DFT results

NbRu<sub>3</sub>(100) slab [I4/mmm, #139], d<sub>slab</sub> = 3.8 Å
functional: PBEsol
specific surface energy: 2.98 J/m^2

In<sub>5</sub>N<sub>2</sub>P<sub>3</sub>(010) slab [Cm, #8], d<sub>slab</sub> = 3.9 Å
functional: r²SCAN+D4
remark: doubtful: it includes the strain energy of another functional's geometry
specific surface energy: 0.73 J/m^2

Sc2CuSe [Cmcm], (001) surface, 11.6 Å film
functional: HISS
remark: doubtful: it includes the strain energy of another functional's geometry
specific surface energy: 1.18 J/m^2

MnFe<sub>3</sub>PtPd(110) slab [Pmm2, #25], d<sub>slab</sub> = 4.3 Å
functional: vdW-DF
remark: doubtful: it includes the strain energy of another functional's geometry
specific surface energy: 1.67 J/m^2

BaGeP<sub>2</sub>(110) slab [I-42d, #122], d<sub>slab</sub> = 15.2 Å
functional: PBEsol
specific surface energy: 0.54 J/m^2

Ti<sub>5</sub>CrN<sub>6</sub>(010) slab [C2/m, #12], d<sub>slab</sub> = 13.3 Å
functional: PBEsol
remark: not the ground state
specific surface energy: 2.87 J/m^2

iron(II) selenate(100) slab [Pmn2<sub>1</sub>, #31], d<sub>slab</sub> = 11.9 Å
functional: r²SCAN+rVV10
remark: not the ground state
specific surface energy: 0.67 J/m^2

Ir<sub>3</sub>Rh<sub>5</sub>(110) slab [P4/mmm, #123], d<sub>slab</sub> = 5.7 Å
functional: HISS
remark: doubtful: it includes the strain energy of another functional's geometry
specific surface energy: 3.13 J/m^2

AgInBi(110) slab [F-43m, #216], d<sub>slab</sub> = 12.0 Å
functional: HSE06
remark: doubtful: it includes the strain energy of another functional's geometry
specific surface energy: 0.40 J/m^2

Mn<sub>4</sub>GaAl(100) slab [Cmmm, #65], d<sub>slab</sub> = 3.9 Å
functional: PBEsol
remark: doubtful
specific surface energy: 2.38 J/m^2

W<sub>3</sub>Cr(110) slab [Fm-3m, #225], d<sub>slab</sub> = 8.7 Å
functional: SCAN+rVV10
remark: doubtful: it includes the strain energy of another functional's geometry
specific surface energy: 3.77 J/m^2

Fe<sub>6</sub>CoPt<sub>2</sub>Ni(110) slab [P4mm, #99], d<sub>slab</sub> = 7.7 Å
functional: r2SCAN
specific surface energy: 2.33 J/m^2